Computed values

Sc2Zn2In in P4/mbm, (101) surface by DFT (r2SCAN) → surface energy 1.42 J/m2
Rh16Pt7Ge in Cm, (1 1 1) slab by DFT (r2SCAN) → surface energy 2.33 J/m2
CrB-type niobium monoboride in Cmcm, (1 3 1) slab by r²SCAN+rVV10 → surface energy 3.66 J/m2
CsPb2I5 in I4/mcm, (1 1 4) slab by r²SCAN+rVV10 → surface energy 0.27 J/m2
β-bismuth tantalate, (1 -1 0) slab by r²SCAN+rVV10 → surface energy 0.99 J/m2
Ca3Pd2Ga9 in Immm, (013) surface by r²SCAN+rVV10 → surface energy 1.24 J/m2
Lu17Al6CrO36 in P1, (1 0 1) slab by DFT (r2SCAN) (remark: may be polar) → surface energy 1.80 J/m2
LaYbSe3 in Cmcm, (0 1 1) slab by r²SCAN+rVV10 → surface energy 0.69 J/m2
YGe2 in Cmmm, (131) surface by DFT (r2SCAN) → surface energy 0.72 J/m2
θ-TaN in P-6m2, (10-10) surface by DFT (r2SCAN) → surface energy 3.08 J/m2
Ag2HgGeTe2S2 in C2, (1 1 0) slab by r²SCAN+rVV10 (remark: perhaps lowered by a distortion) → surface energy 0.41 J/m2
La2WO6 in Pmn21, (110) surface by DFT (r2SCAN) → surface energy 0.84 J/m2
In2SnBr6 in R3, (10-11) slab by r²SCAN+rVV10 → surface energy 0.15 J/m2
Li2CaAg in Pnna, (1 1 2) slab by DFT (r2SCAN) → surface energy 0.57 J/m2
Sr2CaPd3O6 in Fmmm, (1 1 1) slab by DFT (r2SCAN) → surface energy 0.97 J/m2
YPdSi in Pmmn, (0 2 1) slab by DFT (r2SCAN) → surface energy 1.23 J/m2
Fe3CoGa in R-3m, (10-17) slab by DFT (r2SCAN) → surface energy 2.24 J/m2
Mg7MnTa16O48 in Fmmm, (1 1 3) slab by DFT (r2SCAN) → surface energy 1.54 J/m2
Fe8Ga in R-3, (11-20) slab by DFT (r2SCAN) → surface energy 2.45 J/m2
Zr2CoGe2 in C2/m, (0 0 1) slab by DFT (r2SCAN) → surface energy 1.78 J/m2
Ho5AsS4 in Immm, (105) surface by DFT (r2SCAN) → surface energy 0.73 J/m2
Mo2AlGe3 in P3_212, (10-10) slab by DFT (r2SCAN) → surface energy 1.82 J/m2
Sc2Ge2O7 in P21/c, (001) surface by DFT (r2SCAN) → surface energy 0.82 J/m2
Cs16ClF15 in Fm-3m, (1 1 0) slab by DFT (r2SCAN) → surface energy 0.16 J/m2
Rh2SnAs in P2_1/c, (0 1 1) slab by DFT (r2SCAN) → surface energy 1.28 J/m2
ordered Hg0.2Cd0.8Te in R3m, (11-23) slab by r²SCAN+rVV10 → surface energy 0.40 J/m2
TmNi3Ga2 in P6/mmm, (21-31) slab, spin polarisation off by DFT (r2SCAN) → surface energy 1.70 J/m2
ZrTiIr in Imma, (1 1 0) slab by DFT (r2SCAN) → surface energy 2.36 J/m2
Ru5Si3 in Pbam, (2 0 1) slab by DFT (r2SCAN) → surface energy 2.16 J/m2
Zr4TaN4 in I4/m, (0 0 1) slab by r²SCAN+rVV10 → surface energy 1.97 J/m2
Sc4C in P-3m1, (01-14) slab by r²SCAN+rVV10 → surface energy 1.36 J/m2
half-Heusler LiGaSn, (3 1 1) slab by r²SCAN+rVV10 → surface energy 1.02 J/m2